First-principles data

the gas-phase reaction RuOF3 → RuOF2 + F by r²SCAN-D4//PBE0-D3(BJ) (remark: not checked against measurements; a ground state's spin is unsure) -> ΔH_rxn at 298 K 337.2 kJ/mol